Computed values

## La4O9Sc2 [#8]
rev-vdW-DF2 results
remark: doubtful: it includes the strain energy of another functional's geometry
Sc2O3–La2O3 mixing energy (C2/m endmembers as reference): 72.69 meV atom⁻¹

## LaSc5O9 [Cm]
r²SCAN results
remark: doubtful: the cell and its end members may not have kept one structure
Sc2O3–La2O3 mixing energy (C2/m endmembers as reference): 53.81 meV atom⁻¹